Calculated properties

r2SCAN gives a neutral Hf vacancy (14-fold site) in Hf6IrSb2 (space group P31m) (27-atom cell) a maximum host-atom displacement of 0.206 Å.

r2SCAN gives a neutral carbon interstitial in Y5C (space group R-3m, no. 166) (24-atom supercell) a maximum host-atom displacement of 0.196 Å.